Simulation summary

Q: What does LDA + Landauer transport give for Mn solute at the fcc Ir Σ3 (111)[11̄0] STGB (coherent twin) (taking the place of iridium atoms, 3.12 solute atoms per square nanometre) (remark: the same calculation in r2SCAN missed its lab check on pure metals' clean boundaries; what a magnetic solute adds depends strongly on the functional; may not be converged)?
A: The solute contribution to the specific grain boundary resistance is 0.127 fΩ m², the specific resistance is 0.223 fΩ m², the average reflection probability R is 30.0 % and the ballistic Landauer conductance per unit area is 1.345 ×10¹⁵ S/m².

Q: What does r2SCAN + Landauer transport give for Ru at the Σ3(112)[11̄0] symmetric tilt GB in fcc Rh (taking the place of rhodium atoms, 5.65 solute atoms per square nanometre) (remark: this method missed its lab check on pure metals' clean boundaries; the solute hardly binds there; the solute's site lies off the boundary plane; may not be converged)?
A: The solute contribution to the specific grain boundary resistance is 0.062 fΩ m², the specific resistance is 0.430 fΩ m², the average reflection probability R is 49.9 % and the ballistic Landauer conductance per unit area is 1.160 ×10¹⁵ S/m².

Task: estimate the r2SCAN + Landauer transport result for the Σ7 (111) twist GB in fcc Cu containing H (solute in interstitial positions, 0.86 per nm² of boundary area) (remark: this method missed its lab check on pure metals' clean boundaries; the solute changed the boundary's structure; may not be converged).
Answer: solute contribution to the specific grain boundary resistance 0.005 fΩ m², specific resistance 0.108 fΩ m², average reflection probability R 10.8 % and ballistic Landauer conductance per unit area 0.9962 ×10¹⁵ S/m²

Q: What does LAK + Landauer transport give for Ti in the core of the Σ13 (510)[001] STGB in FCC Al (taking the place of aluminum atoms, 0.82 solute atoms per square nanometre) (remark: the same calculation in r2SCAN missed its lab check on pure metals' clean boundaries; may not be converged)?
A: The solute contribution to the specific grain boundary resistance is 0.079 fΩ m², the specific resistance is 0.384 fΩ m², the average reflection probability R is 35.4 % and the ballistic Landauer conductance per unit area is 0.9229 ×10¹⁵ S/m².